{"compound": "Cu₂Li₅Ge₂", "space_group": "P3̄m1, No. 164", "method": "PBE", "density [g/cm3]": 4.06, "E_hull (compound itself excluded from the hull) [meV/atom]": -6, "crystal binding energy relative to isolated atoms [eV atom⁻¹]": 2.82, "density of states at the Fermi level [per eV per atom]": 0.16}